Computed values

SrClF5 (P-1, triclinic) / PBE0 / calculated lowest direct bandgap: 6.77 eV / calculated E_gap with SO coupling: 6.73 eV / theoretical density: 2.92 g cm⁻³ / energy relative to competing phases: 47 meV per atom